Calculated properties

| compound | case | method | remark | Arrhenius activation energy of the reaction from the adsorbed state (250 °C) [eV] | log10 of the rate constant of the reaction from the adsorbed state in s⁻¹ (250 °C) | log10 of the reaction probability per collision (250 °C) |
|---|---|---|---|---|---|---|
| bare Ru(0001) | reaction HfCp(NMe2)3 → C11H22HfN3* + H* (by C-H scission; HfCp(NMe2)3 = (cyclopentadienyl)tris(dimethylamido)hafnium) at a full inhibitor layer of N,N-dimethylaniline (bound by PhNMe2 → C8H10N* + ½ H2; 1.9 per nm²), 1.57 nm² cell, gas at 10 Pa | transition-state theory on rev-vdW-DF2//r2SCAN+rVV10 | not checked against measurements; with estimated vibrations | 1.21 | -3.3 | -17.0 |